Computed values

orthorhombic NdSeF [Cmme], in the NdTeF lattice / HSE / net magnetic moment μ: 0.00 Bohr magnetons per atom
Fe3Al [Fm-3m], -1% biaxial strain in the (001) plane / HSE12s (remark: doubtful: the cells may be in different spin or electronic states, so their differences needn't come from the stated change) / net magnetic moment μ: 2.26 Bohr magnetons per atom [observed: unstrained Fe3Al (Fm-3m): saturation moment per atom 1.3 μB]